formula	symmetry	theory	lowest ω<sub>opt</sub>(Γ) (< 0 if imaginary) [cm⁻¹]
YAu<sub>3</sub>Ge	P4mm, No. 99	PBEsol	58.11
BaCaPF	P4/nmm, No. 129	HSE06	35.67
Co<sub>3</sub>Ga<sub>2</sub>Ge	Cmmm, No. 65	PBEsol	97.01
AgZnAsO<sub>4</sub>	I-4, No. 82	MACE-MPA-0 (machine-learned potential)	52.51